Simulation summary

HSE06 gives a Cr$_{Mg}$ center in periclase (MgO) (charge +2, spin 1, about C2h symmetry) a total spin population on the Cr atoms of 1.98 electrons, a total spin population on the Mg atoms of 0.01 electrons and a total spin population on the O atoms of 0.01 electrons.